Calculated properties

Crystal, Symmetry, System, Functional, Remark, Result
K/Nb co-doped perovskite CaTiO3 (1 K_Ca + 1 Nb_Ti per 8 f.u.), -, "one quasi-random cell, stress-free, space group P1, pseudocubic axes a ≤ b ≤ c", LDA, not checked against measurements, lattice constant a 3.785 Å; b-axis length 3.790 Å; lattice parameter c 3.799 Å; unit-cell volume per formula unit (V/Z) 54.51 Å3
elementary step O3* → O2* + O* on Rh(111) precovered with 1.3 cyclopentadienyl groups per nm², -, 1.57 nm² cell, rev-vdW-DF2, "this method missed its lab check on clean surfaces' barriers; no saddle, as the path falls straight to the products; a reactant or product has no intact minimum", "maximum energy along the proposed path relative to the separately adsorbed products 2.22 eV; highest energy on the proposed pathway, relative to the vapor-phase reactant -3.14 eV"
amorphous SiO2 with one OH group to six Si (modelled as Si36O75H6), -, "reaction Si-OH + CH3OH → Si-OCH3 + H2O of one molecule with one Si-OH bond, at one 1.62 Å bond picked for a low product, with the attacked Si bonded to 4 O, and the leaving O to 1 H and 1 Si at an angle of 115° to the bond, in the product", r2SCAN+rVV10, the glass is a bond-switching model, distance between the attacked Si and the O of the molecule 1.62 Å
rock-salt MgO, -, "Li_Mg–Ga_Mg complex, in its lowest form at each charge", DD-r2SCAN, not checked against measurements, "defect relaxation volume in charge state +1 at E_F = E_VBM -0.3 Å3; relaxation volume for q = +1, E_F at the CBM 10.0 Å3"
the reactant complex of the gas-phase protolysis WO2(CH3O)Cl + CH3OH → WO2(CH3O)2 + HCl, -, singlet, ωB97X-D3(BJ), -, "entropy minus the summed entropies of the isolated reactants, all at 1 bar and 298 K -174.7 J/(mol K); sum of Hirshfeld charges on the atoms of the first reactant -0.24 e"
"neodymium-doped ZrO2, monoclinic P21/c polymorph, 6.25% cation-site substitution, 1.56% of O sites vacant as compensation", -, "clamped to the polar phase's (001) plane at +2% biaxial strain, in its own lowest orientation, one quasi-random Zr30Nd2O63 cell", HSE06 on r2SCAN+rVV10 geometries, not checked against measurements; 4f levels left out, "highest occupied level relative to that of the polar Pca2_1 film, aligned at the anions 0.07 eV; CBO with respect to the polar Pca21 film, aligned at the anions 0.17 eV"
"amorphous Si2N2O surface bearing 1.7 NH2, 3.4 OH and 3.4 NH nm⁻²", -, "surface O atom (bonded to Si, and to W of the adsorbate; 1.1 Å below the adsorbate-free surface's top heavy atom) beside intact adsorbed WF6, coverage 0.85 per nm²", r2SCAN+rVV10, "one small patch, and a learned potential made the glass; the surface is metastable, as it has a lower form; a bond of the surface opens", r(O-Si) 1.64 Å; substrate–adsorbate bond distance d(O–W) 1.85 Å
4H-SiC, P63mc, "Be on Si's site next to Ti on Si's site, on the hexagonal site of Si and the quasi-cubic site of Si, net spin 2 μB at charge 0 and 1 μB at charge -1", r2SCAN, the spin is unsure; from an extrapolated curve; such values missed their lab check, "E_rel (q = 0, from the q = -1 geometry) 0.22 eV; electron–phonon coupling strength (Huang–Rhys factor) in charge state 0, from the geometry of charge state -1 4.1"
water attack on the SiN_x model cluster SiF3-NHSiH3 in the aqueous phase with rupture of the Si–N bond, -, "4 further explicit waters, in pure water, associative path", DLPNO-CCSD(T)/CBS//B3LYP-D4 plus ωB97M-V/SMD solvation, "this method missed its lab check; no saddle was found, so a constrained structure stands in for it", ΔG of TS1 for Si-O bond formation at 25 °C with respect to the separate reactants 30.5 kJ mol⁻¹; Gibbs free energy of the fourth transition state (Si-N bond cleavage) relative to the separated reactants at 25 °C 4.3 kJ mol⁻¹
interstitial O in amorphous InGaZnO4 (cooled at 270 K/ps), -, "at a site where it rests at charge 0 as a peroxide ion, with O bonded to In at 2.15 Å, In at 2.21 Å, Zn at 2.36 Å, and O bonded to Zn at 1.99 Å, Zn at 2.12 Å, Fermi level at the conduction band minimum, against ½O2", r2SCAN, "a learned potential made the glass; not checked against measurements, and a related check on crystals missed; one site in one model", charged-state formation energy (q = 0) 0.50 eV; charged-state formation energy (q = -2) -0.98 eV
Pt on Ti's site in amorphous Ti42Si8N50, -, mean over sites, PBEsol on r2SCAN geometries, not checked against measurements; a learned potential made the glass; some hops don't start from their lowest state; other atoms move most in some hops; some hops differ from the host atom's; only 2 sites gave a value; sites were chosen for an easy hop of the host's atom, vacancy-hop activation energy relative to Ti self-diffusion (migration barrier difference minus binding energy) 0.03 eV
"fluorinated monoclinic HfO2(-111), with 18.3 F per nm²", -, "surface Hf atom (bonded to 3 O, 4 F and H; 2.2 Å below the adsorbate-free surface's top heavy atom) beside intact adsorbed ZnEt2, coverage 0.76 per nm²", HSE06 ΔSCF on r2SCAN+rVV10 geometries, "its lab check passed, but had no case like this; the surface is metastable, as it has a lower form; its calibration, in a metal, may not carry over; a bond of the surface opens; less sure, as electrons probably drifted into a level that the hole pulls down; less sure for a transition metal in a compound", "Hf 4f7/2 binding energy (referenced to the vacuum level of the adsorbate-free surface, calibrated to one measured line) 24.64 eV"